B3LYP-D4/C-PCM with no outer waters run on aqueous [GeCl2(OH)2]²⁻, seesaw, singlet finished: shortest germanium–chlorine bond length = 2.775 Å, maximum Ge–Cl bond length = 2.790 Å, Ge–O distance to the hydroxido ligand = 1.915 Å